Calculated properties

Formula; Symmetry; System; Theory; Remark; Result
adsorbed Ti atom on an isolated WSe2 monolayer (2H polytype) with both in-plane lattice constants expanded by 4%; -; -; HSE06 hybrid DFT; "depends on the cell's size; the carrier is lower when delocalised; the same atoms are lower as another defect; such values missed their lab check"; "acceptor level (1-/0) above E_v 1.86 eV; acceptor level (1-/0) below E_c -0.37 eV; absolute (0/-1) transition level (vacuum level = 0) -3.73 eV"
an extra Ti atom in hydrogenated amorphous silicon carbonitride (SiCN:H) with 21% H; -; mean over cells' lowest sites; r²SCAN+rVV10 on r²SCAN geometries; "not checked against measurements; the glass is a bond-switching model; the guest binds to a flaw of the glass in some cells; inside a band"; transition level (2+/4+) above E_v -0.65 eV
ScAl7N8; Cm; Sc-site Ir, chemically ordered alloy; HSE06 hybrid DFT; "spin-orbit coupling matters here, and is left out; less sure for a partly filled d or f shell; the host's gap may be too narrow"; "double donor level (1+/2+) above E_v 1.87 eV; double donor level (1+/2+) below E_c 3.47 eV; donor level (0/1+) above E_v 2.60 eV; donor level (0/1+) below E_c 2.74 eV; acceptor level (1-/0) above E_v 3.31 eV; acceptor level (1-/0) below E_c 2.04 eV"
Sn adatom defect in free-standing monolayer phosphorene; -; -; r²SCAN+rVV10; such values missed their lab check; "donor level (0/1+) above E_v 0.37 eV; donor level (0/1+) below E_c 0.67 eV; absolute (+1/0) transition level (vacuum level = 0) -4.83 eV"
monoclinic HfO2; P21/c; Hf-site W next to Hf-site Si, total magnetic moment 1 μB for q = +1 and 2 μB for q = 0, metastable configuration at q = +1; HISS; this method missed its lab check; "donor level (0/1+) above E_v 3.77 eV; donor level (0/1+) below E_c 2.81 eV"
cobalt interstitial in amorphous GeO2; -; lowest-energy site per supercell, averaged over supercells; DD-PBE0 on r²SCAN geometries; "not checked against measurements; a learned potential made the glass; an electronic state is unsure; this method may prefer other sites"; triple donor level (2+/3+) above E_v 0.76 eV
Ga3AlP4; P-43m; interstitial Zn, an ordered alloy; DD-RSH-CAM; "a lower state may be missing; the guest may have taken a host atom's site; this method missed its lab check"; "transition level (0/2+) above E_v 1.45 eV; transition level (0/2+) below E_c 0.92 eV"
alpha-Al2O3; R-3c; C on O's site next to Ga on Al's site, in its lowest form at each charge; HSE06 hybrid DFT; not checked against measurements; "acceptor level (1-/0) above E_v 3.46 eV; pressure dependence of the (0/-1) level above E_V, d(E_T − E_V)/dP 9 meV/GPa; pressure dependence of the (0/-1) level depth below E_C, d(E_C − E_T)/dP 42 meV/GPa"
α-quartz SiO2; P3221; H in an interstitial position next to Si-site Sn, M_tot = 1 μ_B at q = 0, M_tot = 0 μ_B at q = -1; r2SCAN meta-GGA; "it has rearranged away from the named sites; this method missed its lab check"; "acceptor level (1-/0) above E_v 3.58 eV; acceptor level (1-/0) below E_c 3.03 eV"
GaN; -; vacant Ga site next to Ga-site Fe, total magnetic moment 6 μB for q = -2 and 5 μB for q = -3, metastable configuration at q = -3; DD-r²SCAN; the spin is unsure; "triple acceptor level (3-/2-) above E_v 2.50 eV; triple acceptor level (3-/2-) below E_c 1.19 eV"
Si2N2O; Cmc21; Si-site B next to Si-site B, most stable geometry for each charge state; HSE06 hybrid DFT; "the pair may not be bound; not checked against measurements"; "double acceptor level (2-/1-) above E_v 2.51 eV; pressure dependence of the (-1/-2) level above E_V, d(E_T − E_V)/dP 18 meV/GPa; pressure dependence of the (-1/-2) level depth below E_C, d(E_C − E_T)/dP 40 meV/GPa"
O_i defect in amorphous In-Ga-Zn oxide, cation ratio In:Ga:Zn = 2:1:3; -; at a site where it rests at charge 0 as a peroxide ion, with O bonded to Zn at 1.95 Å, Zn at 2.13 Å, In at 2.24 Å, and O bonded to Zn at 2.02 Å, Ga at 2.16 Å, Zn at 2.47 Å; HSE06 (relaxed in HSE06); "a learned potential made the glass; not checked against measurements, and a related check on crystals missed; one site in one model"; transition level (2-/0) above E_v 1.39 eV
rhombohedral BaTiO3; R3m; Gd on Ti's site; HSE06 hybrid DFT; "the host's gap is unsure; not checked against measurements; 4f levels left out"; "transition level (1-/1+) above E_v 0.78 eV; transition level (1-/1+) below E_c 3.37 eV"
bixbyite In2O3; Ia-3; Se on O's site, net spin 0 μB at charge +6 and 1 μB at charge +5; HISS; "it has rearranged away from the named sites; one charge is never the lowest (negative U); an unsure charge correction; this method missed its lab check"; "transition level (5+/6+) above E_v 1.61 eV; transition level (5+/6+) below E_c 1.93 eV"
cubic BAs; F-43m; H in an interstitial position next to B-site Be, most stable geometry for each charge state; r2SCAN meta-GGA; "the pair may not be bound; not checked against measurements"; "transition level (2-/0) above E_v 1.21 eV; pressure dependence of the (0/-2) level above E_V, d(E_T − E_V)/dP 8 meV/GPa; pressure dependence of the (0/-2) level depth below E_C, d(E_C − E_T)/dP -15 meV/GPa"
HfZrO4; P-1; Cr in an interstitial position, chemically ordered alloy; r²SCAN with HSE06 band edges; "a lower state may be missing; less sure for a partly filled d or f shell; a charge may not be stable; the host's gap may be too narrow"; "donor level (0/1+) above E_v 4.81 eV; donor level (0/1+) below E_c 0.57 eV; acceptor level (1-/0) above E_v 4.91 eV; acceptor level (1-/0) below E_c 0.47 eV"
single Al adatom on a freestanding 1T-SnS2 monolayer; -; -; r²SCAN+rVV10 + SOC; "the adatom has sunk in, nearly as a split interstitial; such values missed their lab check"; "double donor level (1+/2+) above E_v -0.17 eV; double donor level (1+/2+) below E_c 2.13 eV; absolute (+2/+1) transition level (vacuum level = 0) -7.28 eV"
4H-SiC; P63mc; vacant Si site next to C-site B, hk configuration, C(h) and Si(k) sites, total magnetic moment 1 μ_B for q = -2 and 0 μ_B for q = -3; r2SCAN meta-GGA; "the same atoms are lower as another defect; this method missed its lab check"; "triple acceptor level (3-/2-) above E_v 2.30 eV; triple acceptor level (3-/2-) below E_c 0.31 eV"
rhombohedral LaAlO3; R-3c; Al-site Co, total magnetic moment 0 μB for q = 0 and 1 μB for q = -1, metastable configuration at q = -1; HISS; "a lower electronic state was found; this method missed its lab check"; "acceptor level (1-/0) above E_v 3.46 eV; acceptor level (1-/0) below E_c 2.70 eV"
C-type Sc2O3; -; Sc-site Ag, Wyckoff 8a site, 6-fold coordinated by O, mean neighbour distance 2.12 Å; HSE06 hybrid DFT; "less sure for a partly filled d or f shell; the host's gap may be too narrow"; "double donor level (1+/2+) above E_v 0.73 eV; double donor level (1+/2+) below E_c 4.98 eV; donor level (0/1+) above E_v 1.13 eV; donor level (0/1+) below E_c 4.59 eV; acceptor level (1-/0) above E_v 1.88 eV; acceptor level (1-/0) below E_c 3.83 eV"
GaSb; -; Ga-site Au; r²SCAN+rVV10 with HSE06 band edges; "an unsure finite-size correction; spin-orbit coupling matters here, and is left out; less sure for a partly filled d or f shell; a charge may not be stable"; "acceptor level (1-/0) above E_v 0.20 eV; acceptor level (1-/0) below E_c 0.68 eV; double acceptor level (2-/1-) above E_v 0.42 eV; double acceptor level (2-/1-) below E_c 0.45 eV"
Zn4SeS3; P-43m; F in an interstitial position, chemically ordered alloy; r²SCAN with HSE06 band edges; "a lower state may be missing; the host's gap may be too narrow"; "transition level (1-/1+) above E_v 0.34 eV; transition level (1-/1+) below E_c 2.69 eV"
α-CaF2; -; vacant F site next to Ca-site La, most stable geometry for each charge state; HSE06 hybrid DFT; not checked against measurements; "acceptor level (1-/0) above E_v 8.87 eV; pressure dependence of the (0/-1) level above E_V, d(E_T − E_V)/dP 37 meV/GPa; pressure dependence of the (0/-1) level depth below E_C, d(E_C − E_T)/dP 39 meV/GPa"
monoclinic Ga2O3; -; O-site S, O site surrounded by 3 Ga atoms averaging 1.91 Å away, m_tot(q = +1) = 1 μB, m_tot(q = 0) = 0 μB; DD-r²SCAN; one charge is never the lowest (negative U); "donor level (0/1+) above E_v 1.73 eV; donor level (0/1+) below E_c 3.81 eV"